With DFT (r2SCAN), we obtain for Rh₂Si in Pnma, no. 62 (structure type Co₂Si, b < a < c, shear plane (101), shear direction [010], all other σij = 0) (remark: this method missed its lab check) a theoretical strength in shear τth (first local maximum of the Cauchy stress) of 10.3 GPa and a ratio of ideal shear strength to shear modulus of 0.087. With HSE06-D3(BJ)//r²SCAN+rVV10, we obtain for the etch step (*N)(*O)2Si(NH2) + HF(g) + NH3(g) → (*N)(*O)SiF(NH2) + *OH + NH3(g) (HF breaking the Si-O back bond, with NH3 as the proton's relay) on Si₂N₂O (amorphous, surface groups per nm²: 1.7 NH₂, 3.4 OH, 3.4 NH) (fourfold-coordinated Si, initially 1.63/1.64 Å from its O neighbors and 1.71/1.72 Å from its N neighbors, 1.63 Å bond dissociates, 1.18 nm² simulation cell) (remark: r2SCAN+rVV10 missed its lab check on barriers; a higher saddle may lie on the way; its edge-sharing tetrahedra may be unusually reactive; one patch of a glass that a learned potential made; one site of one small amorphous model; the saddle covers only a later part of the step; the saddle covers only part of the step; the surface is metastable, as it has a lower form) a reverse barrier from the adsorbed products of 0.64 eV.